First-principles data

Crystal	Space group	Method	Remark	Result
Hf2 O8 Si1 W1	I-4m2	RPBE	doubtful	density of states within about 0.4 eV of the Fermi energy 0.442 states/eV per atom
Co1 Ru1 Sn2	P6/mmm	r²SCAN	-	density of states within about 0.4 eV of the Fermi energy 0.736 states/eV per atom; spin polarisation in the vicinity of the Fermi level -40.46 %; largest on-site spin moment 1.116 μB
As1 Nb4 P3	C2	GGA-PBE	-	density of states within about 0.4 eV of the Fermi energy 0.266 states/eV per atom
Hf1 O8 Ru1 Ti2	C2/m	TPSS	-	density of states within about 0.4 eV of the Fermi energy 0.387 states/eV per atom; spin polarisation in the vicinity of the Fermi level -13.77 %; largest on-site spin moment 0.339 μB